DD-PBE0 gives H_O in a-InGaZnO4 (cooling rate 270 K/ps) (mean over sites) (remark: a learned potential made the glass; not checked against measurements; in r2SCAN it would probably ionise first at some sites) a lowest single-hop barrier from metal-bound H to hydroxyl, charge state +1 of 1.40 eV and a min. hopping barrier (single hop), H moving among metals, charge state +1 of 1.49 eV.

HSE06-D3(BJ)//r2SCAN+rVV10 gives MoO2Cl2 adsorbed on a full inhibitor layer of (dimethylamino)trimethylsilane (bound by SiMe3(NMe2) + H* → SiC3H9* + C2H7N; 2.0 per nm²) on β-Si3N4(0001) with 6.0 OH and 6.0 NH per nm² (1.50 nm² cell) (remark: not checked against measurements; the slab has a lower form) a ΔE_ads for the molecularly adsorbed state (negative = stable) of -0.50 eV.